Computed values

Crystal, Space group, Functional, K_0 [GPa]
B2 TiRu, No. 221, GGA-PBEsol, 235
CaAg4As2, R-3m, MACE-MPA-0 (machine-learned potential), 58